| crystal | symmetry | system | functional | remark | orientationally averaged effective hole mass (harmonic average) [m_0] | experiment |
|---|---|---|---|---|---|---|
| CsLaHfZrO<sub>6</sub> | Cm, No. 8 | SL with (m, n) = (1, 1) | PBE | - | 1.487 | - |
| tetragonal BaO<sub>2</sub> | I4/mmm, No. 139 | - | PBEsol | - | 2.834 | - |
| Ba2F2BrCl | P4mm | 1 + 1 superlattice | PBE+SOC | doubtful | 1.387 | - |
| Ti2Pt2GeSi | P-4m2 | - | revTPSS | - | 0.714 | - |
| Cs<sub>2</sub>PtC<sub>2</sub> | P-3m1, No. 164 | - | rSCAN | doubtful | 0.367 | - |
| ordered Sn<sub>0.5</sub>Ge<sub>0.5</sub>S<sub>0.5</sub>Te<sub>0.5</sub> | Pmc2<sub>1</sub>, No. 26 | - | r²SCAN | - | 0.189 | - |
| ordered Cs<sub>0.5</sub>K<sub>0.5</sub>SnP | P3m1, No. 156 | SL with (m, n) = (2, 2) | PBEsol | - | 0.349 | - |
| LiTaO<sub>3</sub> | R-3c, No. 167 | - | PBE | - | 1.780 | - |
| ordered Ba<sub>0.5</sub>Sr<sub>0.5</sub>Zr<sub>0.5</sub>Ti<sub>0.5</sub>O<sub>3</sub> | Pmm2, No. 25 | SL with (m, n) = (2, 2) | PBEsol | doubtful | 1.409 | - |
| ordered Sn<sub>0.5</sub>Ge<sub>0.5</sub>S<sub>0.25</sub>Se<sub>0.25</sub>Te<sub>0.5</sub> | Pm, No. 6 | SL with (m, n) = (2, 2) | rev-vdW-DF2 | doubtful: the gap is so narrow that the bands may be inverted | 0.204 | - |
| CeHfO4 | P4/mmm | 1 + 1 superlattice | PBE | doubtful | 1.361 | - |
| ordered Ba<sub>0.5</sub>Sr<sub>0.5</sub>Mg<sub>2</sub>Bi<sub>2</sub> | P-3m1, No. 164 | SL with (m, n) = (1, 1) | LDA | - | 0.075 | - |
| ordered LiTa<sub>0.5</sub>Nb<sub>0.5</sub>O<sub>3</sub> | R3, No. 146 | - | PBEsol | - | 2.005 | - |
| ordered Al<sub>0.5</sub>Ga<sub>0.5</sub>P | P-4m2, No. 115 | SL with (m, n) = (2, 2) | PBE | - | 0.272 | - |
| ordered In<sub>0.5</sub>Al<sub>0.5</sub>As | Pmc2<sub>1</sub>, No. 26 | - | vdW-DF-C09 | - | 0.160 | - |
| ScGaAlBP<sub>4</sub> | Pm, No. 6 | SL with (m, n) = (1, 1) | r²SCAN | doubtful | 0.819 | - |
| Sc2GaAlO6 | R3 | - | PBE | doubtful | 1.322 | - |
| WMoSe2S2 | P-6m2 | 2 + 2 superlattice | LDA | - | 0.749 | - |
| ordered ZnS<sub>0.5</sub>Te<sub>0.25</sub>Se<sub>0.25</sub> | I-42m, No. 121 | - | PBEsol | - | 0.260 | - |
| H2Cd2O2BrCl | P3m1 | 1 + 1 superlattice | PBE | - | 0.874 | - |
| Ca2TeSe | P4/nmm | 2 + 2 superlattice | PBE | - | 0.329 | - |
| herzenbergite (SnS) | - | - | LDA | - | 0.277 | hole mass 0.95 m_e (orthorhombic, density-of-states) |
| ZrBr2Cl2 | P2 | 2 + 2 superlattice | PBE+D3(BJ) | doubtful | 2.219 | - |
| hexagonal Y<sub>2</sub>O<sub>3</sub> | P-3m1, No. 164 | - | mBJ | - | 1.196 | - |